DFT results

HSE06 gives Hf2 N1 Zn1 (R-3m) ((0001)-plane biaxial strain: +2.4%, cell clamped out of plane) an electronic density of states near the Fermi level (within about 0.2 eV) of 0.283 states/eV per atom, a total energy per atom referenced to zero strain of 19.73 meV atom⁻¹ and a ⟨σ∥⟩ (tension positive) of 8.261 GPa.

SevenNet-0 (machine-learned potential) gives In1 Li1 S1 Se1 (I212121) (remark: without LO-TO splitting) a maximum zone-center phonon frequency (no LO-TO splitting) of 289 cm-1.

PBEsol gives As2 La1 Pd2 Sr1 (P-3m1) (remark: without LO-TO splitting) a maximum zone-center phonon frequency (no LO-TO splitting) of 219 cm-1.

PBEsol gives Ag1 Bi1 S1 Se1 (P3m1) an E_form of -0.25 eV/atom.

r2SCAN predicts that O1 Sn1 (Pmn21) (biaxially strained by +1% in the (001) plane) has a calculated direct band gap of 2.502 eV. As measured, unstrained O1 Sn1 (P4/nmm) has a smallest direct gap of 2.27 eV.

r2SCAN+rVV10 predicts that Au1 Cl2 Cu1 S4 (C2) (remark: doubtful: it includes the strain energy of another functional's geometry) has an E_form of -0.31 eV/atom.

PBEsol+U predicts that GdVO4 (P4/nbm) (-3% uniaxial strain along [110]) has a magnetic moment per atom of 1.17 Bohr magnetons per atom.

r2SCAN gives ordered Ga0.25Al0.75P0.75Sb0.25 (Cm) (uniaxial strain ε = -2% along [010]) a lowest optical phonon frequency at Γ (imaginary shown as negative) of 64.74 cm-1.

r2SCAN predicts that Heusler HfRu2Sn has an average volume per atom of 16.4 Å³/atom.

r2SCAN predicts that Sr6GeO8 (Fm-3m) (remark: without LO-TO splitting) has a maximum zone-center phonon frequency (no LO-TO splitting) of 494 cm-1.

HSE06 gives Al2 Cu1 K1 Se4 (I-4) an E_form of -0.91 eV/atom.

PBEsol gives SiSn (P63mc) (at 2 GPa) a lattice parameter a of 4.182 Å, a lattice constant c of 6.895 Å, a density of 4.668 g cm⁻³, a mean nearest-neighbour distance of 2.566 Å, a shortest Si–neighbor distance in the first coordination shell of 2.566 Å and a maximum distance from Si to its first-shell neighbors of 2.579 Å.

r2SCAN+D3(BJ) predicts that Fr1 Hg1 Li1 Te2 (I-4m2) (remark: doubtful) has an average electronic part of the relative permittivity of 6.697 and a mean long-wavelength refractive index of 2.588.

PET-OMAD-S (machine-learned potential) gives Ag2 S2 Sn1 Te2 Zn1 (Fmm2) a lowest optical phonon frequency at Γ (imaginary shown as negative) of 37.56 cm-1.

LC-ωPBE gives rutile SnO2 (biaxially strained by +2% in the (100) plane) a calculated bandgap energy of 8.17 eV. Experiment gives unstrained SnO2 (tetragonal, P42/mnm) a band gap of 3.6 eV.

PET-OMAD-S (machine-learned potential) predicts that Al1 In1 Mg1 Se4 (Imma) has an E_form of -0.82 eV/atom.